With DFT (r2SCAN), we obtain for Mg14HfCu (space group Amm2) an E_form of 0.06 eV/atom.